| crystal | symmetry | system | method | remark | result |
|---|---|---|---|---|---|
| Ti<sub>3</sub>Ir<sub>2</sub>In<sub>3</sub> | #189 | (10-10)-oriented surface, film thickness 12.6 Å | BEEF-vdW | - | density of states within about 0.2 eV of the Fermi level 0.611 states/eV per atom |
| VMo<sub>2</sub> | #12 | (001)-oriented surface, film thickness 13.1 Å | r2SCAN+rVV10 | - | density of states within about 0.2 eV of the Fermi level 0.664 states/eV per atom |
| Sc<sub>5</sub>GeS<sub>5</sub> | - | (100)-oriented slab, film thickness ~11 Å, plane indexed on the ordered lattice, In replacing the outermost Sc atoms | r2SCAN meta-GGA | - | density of states within about 0.2 eV of the Fermi level 0.089 states/eV per atom |
| NbWMo4 | Cmm2 | (100) surface, 9.5 Å film | r2SCAN meta-GGA | - | density of states within about 0.2 eV of the Fermi level 0.791 states/eV per atom |
| CrFeSb<sub>4</sub> | #10 | (110)-oriented surface, film thickness 11.1 Å | r2SCAN+rVV10 | - | density of states within about 0.2 eV of the Fermi level 0.341 states/eV per atom; spin polarisation near the Fermi level -11.65 %; largest spin moment on one atom 3.666 μB |
| Ir<sub>2</sub>NiGe<sub>4</sub> | - | (001)-oriented slab, film thickness ~11 Å, plane indexed on the ordered lattice, Ru replacing the outermost Ir atoms | optB88-vdW | - | density of states within about 0.2 eV of the Fermi level 0.615 states/eV per atom |
| MgRu<sub>2</sub>Sn<sub>2</sub> | #127 | (100)-oriented surface, film thickness 7.4 Å | r2SCAN meta-GGA | - | density of states within about 0.2 eV of the Fermi level 0.988 states/eV per atom |
| Sc<sub>4</sub>NS | #12 | (010)-oriented surface, film thickness 6.7 Å | HSE06 hybrid DFT | - | density of states within about 0.2 eV of the Fermi level 0.694 states/eV per atom |
| Ir<sub>6</sub>CoGa<sub>5</sub> | #71 | (001)-oriented surface, film thickness 19.1 Å | DFT-LDA | - | density of states within about 0.2 eV of the Fermi level 0.746 states/eV per atom; spin polarisation near the Fermi level -37.43 %; largest spin moment on one atom 1.631 μB |
| IrCoCuAl | - | (110)-oriented slab, approx. thickness 8 Å, Ru instead of the outermost Al | r2SCAN meta-GGA | doubtful: the cell isn't fully relaxed | density of states within about 0.2 eV of the Fermi level 0.738 states/eV per atom; spin polarisation near the Fermi level -16.52 %; largest spin moment on one atom 2.045 μB |
| La<sub>2</sub>AsTe | #123 | - | vdW-DF2 | - | density of states within about 0.2 eV of the Fermi level 0.466 states/eV per atom; mean Fermi velocity 5.661 10⁵ m/s |
| ScAu4 | I4/m | (001) surface, 8.1 Å film | HSE03 | - | density of states within about 0.2 eV of the Fermi level 0.490 states/eV per atom |
| Y<sub>5</sub>Cu<sub>4</sub>Ga | #123 | (110)-oriented surface, film thickness 7.3 Å | r2SCAN meta-GGA | - | density of states within about 0.2 eV of the Fermi level 0.788 states/eV per atom |
| PdAu<sub>3</sub>Al | #12 | (110)-oriented surface, film thickness 11.4 Å | DFT (PBEsol) | - | density of states within about 0.2 eV of the Fermi level 0.321 states/eV per atom |
| W<sub>8</sub>Cr | #139 | (100)-oriented surface, film thickness 9.4 Å | r2SCAN meta-GGA | - | density of states within about 0.2 eV of the Fermi level 0.713 states/eV per atom |
| Mg<sub>2</sub>Tl | #189 | (10-10)-oriented surface, film thickness 14.1 Å | DFT (PBEsol) | doubtful | density of states within about 0.2 eV of the Fermi level 0.374 states/eV per atom |
| SrInN | P4/nmm | (100) surface, 9.6 Å film | r2SCAN+D3(BJ)-ATM | doubtful | density of states within about 0.2 eV of the Fermi level 0.250 states/eV per atom |
| Ti<sub>2</sub>VCN<sub>2</sub> | #139 | (001)-oriented surface, film thickness 12.7 Å | DFT-LDA | - | density of states within about 0.2 eV of the Fermi level 0.448 states/eV per atom |
| WFe<sub>2</sub>Ni | #119 | - | r2SCAN meta-GGA | - | density of states within about 0.2 eV of the Fermi level 0.598 states/eV per atom; mean Fermi velocity 3.651 10⁵ m/s; spin polarisation near the Fermi level -36.51 %; largest spin moment on one atom 2.564 μB |
| Ti<sub>8</sub>Nb | #139 | (001)-oriented surface, film thickness 6.0 Å | DFT (PBEsol) | - | density of states within about 0.2 eV of the Fermi level 1.959 states/eV per atom |
| HfV<sub>2</sub>B<sub>6</sub> | #191 | - | DFT-LDA | - | density of states within about 0.2 eV of the Fermi level 0.398 states/eV per atom |
| ditungsten carbide | - | (11-20)-oriented slab, approx. thickness 10 Å, Mo instead of the outermost W | SG4 | - | density of states within about 0.2 eV of the Fermi level 0.627 states/eV per atom |
| RhNi | #141 | - | r2SCAN+SOC | doubtful: a missing or small moment may come from starting with too little spin, or none | density of states within about 0.2 eV of the Fermi level 1.527 states/eV per atom |
| Zr<sub>2</sub>InAl | #123 | (110)-oriented surface, film thickness 4.3 Å | r2SCAN+rVV10 | - | density of states within about 0.2 eV of the Fermi level 1.792 states/eV per atom |
| HfTi<sub>2</sub>C<sub>2</sub>N | #156 | (11-20)-oriented surface, film thickness 4.7 Å | r2SCAN meta-GGA | - | density of states within about 0.2 eV of the Fermi level 0.419 states/eV per atom |
| Ca2MnBiO6 | C2/m | - | r2SCAN+rVV10 | not the ground state | density of states within about 0.2 eV of the Fermi level 0.185 states/eV per atom; spin polarisation near the Fermi level 5.84 %; largest spin moment on one atom 2.725 μB |
| Pd4AuIn | C2/m | (100) surface, 4.2 Å film | vdW-DF-C09 | - | density of states within about 0.2 eV of the Fermi level 0.697 states/eV per atom |
| InAlS<sub>2</sub> | #12 | - | r2SCAN meta-GGA | - | density of states within about 0.2 eV of the Fermi level 0.039 states/eV per atom |
| CsPtF6 | R-3m | - | vdW-DF3-opt2 | - | density of states within about 0.2 eV of the Fermi level 1.652 states/eV per atom |
| TiMn<sub>2</sub>Ga<sub>5</sub> | #139 | (100)-oriented surface, film thickness 3.8 Å | DFT (PBEsol) | - | density of states within about 0.2 eV of the Fermi level 1.113 states/eV per atom; spin polarisation near the Fermi level -30.44 %; largest spin moment on one atom 3.279 μB |
| Ti4CuGa5 | P4/m | (101) surface, 13.1 Å film | optB88-vdW | - | density of states within about 0.2 eV of the Fermi level 0.752 states/eV per atom |
| LaYInGa | F-43m | (110) surface, 5.3 Å film | DFT (PBEsol) | - | density of states within about 0.2 eV of the Fermi level 1.045 states/eV per atom |